First-principles data

* orthorhombic O4 Sn1 Ti1 (Cmm2): Pollmann-Büttner model on r²SCAN+rVV10, with the ions' screening binding energy of the direct exciton with the ions' screening 0.0346 eV, radius of the direct exciton with the ions' screening 7.2 Å
* tetragonal H2 Sr2 Te1 (I4/mmm): Pollmann-Büttner model on r²SCAN+rVV10, with the ions' screening binding energy of the direct exciton with the ions' screening 0.0538 eV, radius of the direct exciton with the ions' screening 12.7 Å
* hexagonal Cs6 Mg1 S4 (P6_3mc): Pollmann-Büttner model on r²SCAN+rVV10, with the ions' screening binding energy of the direct exciton with the ions' screening 0.2545 eV, radius of the direct exciton with the ions' screening 5.3 Å
* tetragonal Ba2 O1 Te1 (P4/nmm): Pollmann-Büttner model on r²SCAN+rVV10, with the ions' screening binding energy of the direct exciton with the ions' screening 0.0487 eV, radius of the direct exciton with the ions' screening 12.6 Å